GGA-PBEsol gives W2BiCuO8 (P1) (biaxially strained by +1% in the (001) plane, cell otherwise fixed) an energy relative to the unstrained cell of 2.144 meV/atom and a mean in-plane stress, positive in tension of 2.544 GPa.
PET-OMat-S (machine-learned potential) predicts that TiAg (Pmma) (-2.4% biaxial strain in the (010) plane) has an energy relative to the unstrained cell of 7.844 meV/atom and a mean in-plane stress, positive in tension of -3.158 GPa.